Calculated properties

| crystal | symmetry | case | theory | third-order force as a percentage of the second-order force for classical thermal displacements | % of heat-carrying phonon scattering from 4ph processes | percentage contribution of tunneling to thermal conductivity |
|---|---|---|---|---|---|---|
| Pd3(AsO4)2 | P-1 | at 600 K | r2SCAN | 24 | 25 | 9 |
| ZnIn2Se2S2 | C2 | at 300 K | r2SCAN+rVV10 | 20 | 9 | 1 |
| InS | Pnnm | at 600 K | r2SCAN | 26 | 12 | 4 |
| TbCoO3 | Pnma | at 300 K | r2SCAN+U | 14 | 4 | 4 |
| Ca5Si2N6 | C2/c | at 600 K | r2SCAN | 19 | 26 | 49 |
| Ca3ZnON2 | P4/mmm | at 300 K | r2SCAN | 18 | 8 | 3 |
| NbFeSb | F-43m | at 600 K | r2SCAN | 16 | 6 | 1 |
| Ba2ScIrO6 | Fm-3m | at 600 K | r2SCAN | 20 | 12 | 7 |
| Nb2FeNiSn2 | I-42d | at 600 K | r2SCAN | 17 | 6 | 5 |
| MgCoCr4O8 | F-43m | at 300 K | r2SCAN+U | 15 | 4 | 1 |
| CaRh2O4 | Fd-3m | at 600 K | r2SCAN | 21 | 8 | 8 |
| NaScP2S6 | Fdd2 | at 300 K | r2SCAN | 16 | 12 | 20 |
| NZP-type SrTi4(PO4)6 | - | at 300 K | r2SCAN | 13 | 21 | 48 |
| SnSe3 | P21/m | at 300 K | r2SCAN+rVV10 | 21 | 12 | 14 |
| LiCoAsO4 | Pnma | at 300 K | r2SCAN+U | 16 | 15 | 22 |
| SrMgTe2 | R-3m | at 300 K | r2SCAN+rVV10 | 22 | 10 | 6 |
| NiMn2O6 | P-31m | at 300 K | r2SCAN+U | 14 | 3 | 2 |
| Sr2CrO3Br | P4/nmm | at 600 K | r2SCAN+U+rVV10 | 22 | 13 | 14 |
| Ba2Mn2OSe2F2 | I4/mmm | at 300 K | r2SCAN | 20 | 18 | 8 |
| K2YbMgBi2 | P-4m2 | at 300 K | r2SCAN+rVV10 | 21 | 8 | 3 |
| Bi2SeS2 | R-3m | at 300 K | r2SCAN+rVV10 | 20 | 9 | 6 |
| Ca3C3Se | P-6m2 | at 300 K | r2SCAN | 17 | 15 | 15 |
| CuZn2GaTe4 | I-42m | at 300 K | r2SCAN+rVV10 | 21 | 16 | 1 |
| BaErCuS3 | Cmcm | at 600 K | r2SCAN | 27 | 23 | 13 |